Q: What does r2SCAN give for an unsupported 1.69-nm-thick nanosheet with (110) faces, made of Al2Sc (space group Fd-3m) (13-layer slab, Al-terminated on both sides)?
A: The separation of atomic planes 1 and 2 from the top after relaxation is 1.190 angstrom, the separation of atomic planes 2 and 3 from the top after relaxation is 1.403 angstrom and the separation of atomic planes 3 and 4 from the top after relaxation is 1.341 angstrom.

Q: What does r2SCAN give for an unsupported 0.42-nm-thick nanosheet with (110) faces, made of OsSi (space group Pm-3m) (2-atomic-layer-thick film)?
A: The separation of atomic planes 1 and 2 from the top after relaxation is 2.031 angstrom.